Calculated properties

rev-vdW-DF2 predicts that adsorbed SiH$_{3}$ on the Si-terminated (111) surface of C54-phase TiSi$_{2}$ at a preadsorbed Si coverage of 15.4 atoms nm⁻² (supercell area of 1.36 nm²) (remark: the surface itself rearranges; the layer rearranges into a lower form than its reference; the layer is metastable) has a shortest bond from adsorbate Si to surface Si of 2.38 Å and a Si-H bond length within the adsorbate of 1.50 Å. rev-vdW-DF2 predicts that SiBr2Cl adsorbed on Si-terminated tetragonal WSi2(112) has a shortest bond from adsorbate Si to surface Si of 2.34 Å, a Cl-Si bond length within the adsorbate of 2.07 Å and a Si-Br bond length within the adsorbate of 2.25 Å.